greenockite (cadmium monosulfide), F at an interstitial site
functional: DD-RSH-CAM
shortest F–S separation, defect charge +1: 1.61 Å
shortest F–Cd separation, defect charge -1: 2.31 Å